Crystal & System & Theory & on-site spring constant k$_{min}$ of strontium in the most compliant direction [eV/Å²] & Middle eigenvalue of the on-site force-constant matrix of Sr [eV/Å²] & on-site force constant of Sr along the stiffest direction [eV/Å²] \\
\hline
corundum (aluminium oxide) & $\mathrm{Sr_{Al}}$ defect, defect charge -1, Sr relaxes away from the ideal site & PBEsol & 10.7 & 28.2 & 28.2 \\